{"formula": "inverse weberite ZnFeF5·2H2O", "xc": "r2SCAN+U", "m*_DOS (electrons) [m_e]": 43, "Nc at 300 K [per cm³]": 7.1e+21, "gap to the next-higher conduction band in the same spin channel [eV]": 0.00, "mh [m_e]": 3.2, "hole density-of-states effective mass [m_e]": 3.8, "effective density of states for holes at T = 300 K [per cm³]": 1.8e+20}
{"formula": "C7H13BF3N", "sg": "P21/m", "xc": "r2SCAN+rVV10", "m*_DOS (electrons) [m_e]": 0.86, "Nc at 300 K [per cm³]": 2e+19, "E_CB2 − E_CB1 [eV]": 0.54, "mh [m_e]": 8.6, "hole density-of-states effective mass [m_e]": 13, "effective density of states for holes at T = 300 K [per cm³]": 1.2e+21}
{"formula": "KYMnS3", "sg": "Cmcm, No. 63", "xc": "r2SCAN+rVV10", "m*_DOS (electrons) [m_e]": 3.9, "Nc at 300 K [per cm³]": 1.9e+20, "gap to the next-higher conduction band in the same spin channel [eV]": 0.06, "mh [m_e]": 3.2, "hole density-of-states effective mass [m_e]": 4.9, "effective density of states for holes at T = 300 K [per cm³]": 2.7e+20}
{"formula": "NaCaVO4", "sg": "Cmcm, No. 63", "xc": "r2SCAN", "m*_DOS (electrons) [m_e]": 7.9, "Nc at 300 K [per cm³]": 5.5e+20, "E_CB2 − E_CB1 [eV]": 0.00, "mh [m_e]": 3.5, "hole density-of-states effective mass [m_e]": 3.9, "effective density of states for holes at T = 300 K [per cm³]": 1.9e+20}